Computed values

| Formula | Space group | Method | Result |
|---|---|---|---|
| Pb2(HF2)(PF6)F2 | P-1 | r²SCAN shifted to the HSE06 gap + SOC | refractive index at long wavelengths 1.63; electronic permittivity 2.66; refractive index at 589 nm 1.65; birefringence at long wavelengths 0.041; birefringence at 589 nm 0.043; Abbe number 46 |
| Tl2InBr3 | R-3c | r²SCAN+rVV10 | nearest neighbours (In–Br) 3.28 Å; nearest neighbours (Tl–Br) 3.29 Å |
| Ti4NiGe3 | I4/mcm | DFT-r2SCAN | nearest neighbours (Ni–Ge) 2.44 Å; nearest neighbours (Ge–Ge) 2.48 Å; nearest neighbours (Ti–Ge) 2.63 Å |
| Sr2NiIrAl4 | Amm2, orthorhombic | DFT-r2SCAN | volume 21.5 Å³/atom |